Calculated properties

[TASK] V_O–2H complex near the a-SiO2/β-Ga2O3(-201) interface, depth 1.0 Å in β-Ga2O3 (from interface 1) (remark: one site in one model; the passivant doesn't stay bonded at the defect; its depth differs with its charge; the same calculation in HSE06 missed its lab check): (+2/0) CTL referenced to the VBM of β-Ga2O3 = 2.71 eV